According to DFT-PBEsol, cubic perovskite calcium ruthenium trioxide (remark: doubtful) has a net magnetic moment μ of 0.3 μB/atom.
At the B3LYP level, FeBiSc2O6 in No. 8 shows a net magnetic moment μ of 0.5 μB/atom.
According to DFT-PBE, diiron arsenide in No. 129 has a net magnetic moment μ of 0.0 μB/atom.
According to DFT-PBEsol, CuNiMn2Sb2 in No. 160 (uniaxial strain ∥ [0001]: -0.8%) has a net magnetic moment μ of 1.4 μB/atom.
According to DFT-PBEsol, ordered Sc0.5Al0.5Fe2N in No. 187 (using the ScTi4AlN2 cell parameters) has a net magnetic moment μ of 0.5 μB/atom.
According to DFT-PBEsol, In3Ni4Au in No. 187 has a net magnetic moment μ of 0.2 μB/atom.
At the DFT-PBEsol level, NiPdFe in No. 44 (uniaxial strain ∥ [010]: -3%) shows a net magnetic moment μ of 1.3 μB/atom.
At the DFT-r2SCAN level, Mn3AlB in Pm-3m (at 10 GPa) shows a net magnetic moment μ of 1.7 μB/atom.